DFT results

Task: estimate the PBEsol result for the band of the O-H stretch of hydrogen-bonded OH bonded to Si (one mode per cell) at the reacting site after the step O-HfCl3* + MeNH2 → O-HfCl2(NHMe)* + HCl (earlier: HfCl4 binds at O-H and loses Cl as HCl) on α-cristobalite SiO2(101) surface with 4.9 single silanol groups per nm² (supercell cross-section 1.6 nm²) (remark: not checked against measurements; another conformer than in r2SCAN+rVV10; the product may have lower forms; rough, from few k-points).
Answer: infrared intensity (per cell, summed over both in-plane directions) 2200 km/mol

Q: What does PBEsol give for the band of the antisymmetric N-H stretch of weakly hydrogen-bonded NH2 bonded to Si (2 modes per cell) at the reacting site after the step N-H* + SiPh(OMe)3 → N-SiPh(OMe)2* + MeOH on β-Si3N4(0001) with 6.0 NH2 and 6.0 NH per nm² (1.5 nm² cell) (remark: not checked against measurements; the product may have lower forms; rough, from few k-points)?
A: The infrared intensity (per cell, summed over both in-plane directions) is 330 km/mol.

Q: What does r2SCAN+rVV10 give for the band of the antisymmetric deformation of GeH3 bonded to Si (4 modes per cell) at the reacting site after the step Ge2H6(g) → GeH3* + GeH3* (at an adatom and the nearest rest atom (bare Si and bare Si)) on clean Si(111) 2×2 adatom reconstruction (supercell cross-section 1.5 nm²) (remark: not checked against measurements; the product may have lower forms)?
A: The infrared intensity (per cell, field normal to the surface) is 0.1 km/mol.